[r2SCAN] AlBiGaLiMgPb (P3m1, #156): E_f = -0.1 eV atom⁻¹
[r2SCAN] kotulskite (palladium monotelluride): mass per unit volume = 8.94 g/cm³, decomposition energy (negative if stable) = 23 meV atom⁻¹, cohesive energy of the solid = 3.54 eV atom⁻¹, density of states at the Fermi level = 0.53 per eV per atom [experiment: density 9.18 g/cm³ (kotulskite, nickeline type), cohesive energy 626 kJ/mol (heats of formation)]
[r2SCAN+rVV10] In₂S₅Si (P2₁, #4): E_f = -0.7 eV atom⁻¹
[r2SCAN+U+rVV10] Bi₂FeO₆Pd (P1, #1): mass per unit volume = 8.74 g/cm³, decomposition energy (negative if stable) = 34 meV atom⁻¹
[r2SCAN] Fe₃MnN₄ (P4̄3m, #215): E_f = -0.2 eV atom⁻¹
[r2SCAN] Ba₂FeMnO₁₂Sr₂TaW (Cc, #9): stabilisation of the most favourable collinear or non-collinear magnetic structure with respect to FM = 95 meV per magnetic atom
[r2SCAN] D022 titanium trialuminide: calculated bandgap energy = 0.0 eV [experiment: TiAl3 (phase not stated): band gap 0 eV (metallic, no gap)]
[r2SCAN+rVV10] Li₅NaS₃ (Imm2, #44): mass per unit volume = 1.71 g/cm³, decomposition energy (negative if stable) = 40 meV atom⁻¹, cohesive energy of the solid = 3.49 eV atom⁻¹